When the W_V defect in ZrVAg (#129) (on 1 of 8 sublattice sites) is calculated with r²SCAN+SOC (remark: doubtful: it includes the strain energy of another functional's geometry), the substitution energy E_sub is 0.0 eV.

When Nb2VMo (#216) is calculated with hybrid DFT (HSE06), the DOS within ~0.2 eV of E_F is 0.975 states/eV per atom and the average electron speed at the Fermi level is 5.790 10⁵ m/s.

When Sb substituting for Te (site 1 of 2) in MgCu2SiSTe3 (Cm) (1 in 12) is calculated with DFT (r2SCAN), the unit-cell parameter a is 8.427 Å, the length of lattice vector b is 8.430 Å, the lattice constant c is 6.980 Å, the average bond length at the dopant site (4 nearest neighbors) is 2.604 Å and the relative variation of the volume per atom is -0.086 %.

We ran DFT (r2SCAN) on the v_Hf^× defect (14-fold site) in Hf5Zn3 (#123) (32-atom host supercell, Hf-rich regime) and found that its ΔE_f is 2.0 eV.

When a (11-20) slab of MgZnIn (~9 Å thick, outermost In replaced by Sn) is calculated with DFT (r2SCAN), the vacuum work function is 4.3 eV.

We ran WC on the (001) face of CdAs2 (#92) (15.4 Å thick film) (remark: doubtful: it includes the strain energy of another functional's geometry) and found that its surface energy σ is 0.3 J/m^2.

We ran DFT (PBEsol) on the (010) face of CuIn2Se3Cl (#8) (10.2 Å thick film) and found that its computed VBM–CBM gap is 0.8 eV.

We ran r²SCAN+rVV10 on the O_i^× defect in K3NiO2 (#136) (simulation box of 24 atoms) and found that its total magnetization of the cell is 6 μ_B and its maximum spin magnetic moment on a single atom is 1.427 μ_B.

We ran r²SCAN+rVV10 on FePb2C6N6 (#147) and found that its computed E_g^dir is 3.737 eV.

When the (100) face of AuIn8 (#139) (14.7 Å thick film) is calculated with DFT (r2SCAN), the average nearest-neighbor distance is 3.094 Å, the vertical distance between the film's topmost and bottommost nuclei is 12.94 Å and the minimum atomic pair distance r_min is 2.946 Å.

We ran DFT (PBEsol) on the Cr_Ta defect in cubic double perovskite Sr2AlTaO6 (on 1 of 4 sublattice sites) and found that its substitution energy E_sub is 5.1 eV.

When MnV5B8 (#5) is calculated with SevenNet-0 (machine-learned potential), the formation enthalpy is -0.8 eV/atom.

When the (0001) surface of Mg2In7 (P-31m) (21.9 Å film) is calculated with DFT (LDA) (remark: doubtful: it includes the strain energy of another functional's geometry), the surface energy σ is 0.7 J/m^2.

When the (010) face of Cs2AgCuO4 (#38) (13.0 Å thick film) is calculated with DFT (PBEsol), the IP is 3.7 eV.

We ran HLE17 on MnCrF5 (#15) and found that its maximum spin magnetic moment on a single atom is 4.692 μ_B.

When a vanadium substitutional on Ta in Ti3TaIn2 (#123) (on 1 of 4 sublattice sites) is calculated with r²SCAN+SOC, the DOS within ~0.4 eV of E_F is 0.808 states/eV per atom.

When Sr2UCoO6 (#225) is calculated with MACE-MPA-0 (machine-learned potential), the cell volume per atom is 14 Å³/atom.

We ran RS-DDH on In3Ga5As8 (#42) and found that its computed widest DOS gap near the Fermi level E_F is 0.576 eV and its computed occupied-unoccupied gap is 0.576 eV.

When the As_S defect in Ba3Cr2S6 (#167) (on 1 of 24 sublattice sites) is calculated with DFT (r2SCAN) (remark: not the ground state), the unit-cell parameter a is 11.92 Å, the lattice constant c is 12.93 Å, the average bond length at the dopant site (2 nearest neighbors) is 2.468 Å and the relative variation of the volume per atom is 0.505 %.

When the v_Co^× defect in InCoF6 (#148) (simulation box of 32 atoms) is calculated with DFT (PBEsol), the DOS within ~0.4 eV of E_F is 0.782 states/eV per atom, the spin polarisation of the electronic states near the Fermi level is -38.60 %, the total magnetization of the cell is 14.03 μ_B and the maximum spin magnetic moment on a single atom is 3.111 μ_B.

When the v_As^× defect in LaRhAsO (#129) (32-atom supercell, elemental reference states) is calculated with PET-OMat-S (machine-learned potential), the ΔE_f is 1.9 eV.

We ran r²SCAN+rVV10 on V2TiMoS8 (Pmm2) and found that its DOS within ~0.4 eV of E_F is 0.382 states/eV per atom, its spin polarisation of the electronic states near the Fermi level is 22.69 % and its maximum spin magnetic moment on a single atom is 0.886 μ_B.

When the Zn_Ga defect in TlGaF6 (#148) (on 1 of 4 sublattice sites) is calculated with r²SCAN+D3(BJ), the total magnetization of the cell is 1 μ_B and the maximum spin magnetic moment on a single atom is 0.249 μ_B.

We ran DFT (r2SCAN) on HfZr3P3O (#71) and found that its theoretical density is 6.951 g/cm3, its average nearest-neighbor distance is 2.499 Å, its unit-cell parameter a is 7.226 Å, its length of lattice vector b is 7.245 Å, its lattice constant c is 10.24 Å and its average distance from Zr to its 6 nearest neighbors is 2.561 Å.

When the Ti_Zn defect (site 2 of 2) in 4H-ZnS (on 1 of 16 sublattice sites) is calculated with DFT (r2SCAN), the unit-cell parameter a is 3.824 Å, the lattice constant c is 12.52 Å, the average bond length at the dopant site (4 nearest neighbors) is 2.427 Å and the relative variation of the volume per atom is 1.261 %.

We ran MACE-MPA-0 (machine-learned potential) on the (101) face of Ti5MnRh4 (#123) (11.6 Å thick film) and found that its surface energy σ is 2.3 J/m^2.

When Y2Ni3TlGe4 (#115) is calculated with DFT (r2SCAN), the cell volume per atom is 17 Å³/atom.

We ran DFT (PBEsol) on the Cd_Pd defect (12-fold site) in HfPd5Al (#123) (on 1 of 20 sublattice sites) and found that its substitution energy E_sub is 0.9 eV.

When Ga8TeSe3S4 (#8) is calculated with rVV10, the arithmetic mean of the Voigt and Reuss shear moduli is 17.27 GPa, the Young's modulus (Voigt–Reuss–Hill average) is 43.77 GPa and the ν (Hill average) is 0.267.

We ran rev-vdW-DF2 on a 2D form of NbW4S10 (#8) (thickness 1 layer) (remark: doubtful: it includes the strain energy of another functional's geometry) and found that its formation enthalpy is -1.0 eV/atom.

When a (001) slab of Ra2AuO3 (roughly 13 angstroms thick, using the ordered phase's crystallographic axes, outermost radium atoms replaced by barium) is calculated with DFT (r2SCAN), the vacuum work function is 1.6 eV.

When Ge substituting for As (site 2 of 3) in Ga2AlAs3 (C2) (1 in 24) is calculated with hybrid DFT (HSE06) (remark: doubtful: it includes the strain energy of another functional's geometry), the substitution energy E_sub is 2.0 eV.